When Al3Cr [I4/mmm] (+1% uniaxial strain along [001]) is calculated with DFT (r2SCAN) (remark: not the ground state), the net magnetic moment is 0.65 μB/atom.
When Zr3Pd3Al2Ga [Amm2] (Amm2 order with 33% unlike pairs) is calculated with DFT (r2SCAN), the lattice constant a is 3.549 Å, the lattice constant b is 12.37 Å, the lattice constant c is 7.216 Å, the density is 7.511 g/cm³ and the mean distance to the nearest neighbour is 2.677 Å.
We ran DFT (PBEsol) on SnCu2Ni5 [I4/mmm] and found that its lowest optical phonon at the zone centre (negative if imaginary) is 132.4 cm⁻¹.
When Mg4ZnS5 [R3m] (-0.75% uniaxial strain along [11-20]) is calculated with hybrid DFT (HSE06), the mean transverse strain is 0.242 %.
We ran SCAN+rVV10 on IrZrLiSi [F-43m] and found that its formation energy is -0.95 eV/atom.
We ran DFT (r2SCAN) on PbZnH6 [R-3m] and found that its density of states within about 0.2 eV of the Fermi level is 0.179 states/eV per atom.
When C6H10Cl4N4Sn [P-1] (at 1 GPa) is calculated with rVV10, the volume is 12.6 Å³/atom.
When Ga2BaSe2Te2 [Cccm] is calculated with SCAN+rVV10, the theoretical smallest direct gap is 1.323 eV.
When Sc6S2Se2Te5 [C2/m] is calculated with TM, the theoretical band gap is 0.56 eV.
We ran DFT (PBEsol) on BaNbB4 [P6/mmm] and found that its elastic constant C33 is 323.9 GPa, its elastic constant C44 is 133.6 GPa, its Poisson's ratio (Hill average) is 0.151, its longitudinal speed of sound in a polycrystal is 7.633 km/s, its transverse speed of sound in a polycrystal is 4.893 km/s and its elastic Debye temperature is 706.9 K.
We ran MACE-MPA-0 (machine-learned potential) on NbScLu2O7 [Cm] (remark: without LO-TO splitting) and found that its highest zone-center phonon frequency is 849 cm-1.
When Cr2CoSe4 [C2/m] is calculated with MACE-MPA-0 (machine-learned potential), the volume is 18.5 Å³/atom.
We ran DFT (PBEsol) on AgCu4NiIn2 [Pm] and found that its density of states within about 0.2 eV of the Fermi level is 0.379 states/eV per atom.
We ran DFT (r2SCAN) on CoRu4WMo2 [C2/m] and found that its lattice constant a is 7.554 Å, its lattice constant b is 7.715 Å, its lattice constant c is 5.374 Å, its density is 12.46 g/cm³, its mean distance to the nearest neighbour is 2.687 Å and its β of the conventional cell is 134.4 °.
We ran hybrid DFT (HSE06) on Cd3BeSe2Te2 [Pmm2] (on the lattice of BeHg3Se2Te2) and found that its onset of strong absorption (10 per μm) is 2.810 eV, its reflectance at 589 nm is 22.94 %, its refractive index at 589 nm is 2.829, its extinction coefficient at 589 nm is 0.154, its refractive index at 193 nm is 1.880 and its extinction coefficient at 193 nm is 2.139.
We ran DFT (PBEsol) on MoFe4Au [F-43m] (+2% biaxial strain in the (001) plane, other dimensions held) (remark: doubtful) and found that its mean distance to the nearest neighbour is 2.500 Å, its shortest distance from Au to its first shell of neighbours is 2.770 Å and its longest distance from Au to its first shell of neighbours is 2.916 Å.